{"formula": "(010)-oriented niobia surface", "sg": "Pmmn", "case": "film 19.3 angstroms in thickness", "experimental value": "bulk Nb2O5 (orthorhombic, Pbam): band gap = 3.5 eV", "xc": "PBE", "computed minimum vertical band gap [eV]": 1.847}
{"formula": "(11-20)-oriented Al2PAs surface", "sg": "R3m", "case": "film 6.0 angstroms in thickness", "xc": "HSEsol", "computed minimum vertical band gap [eV]": 0.950}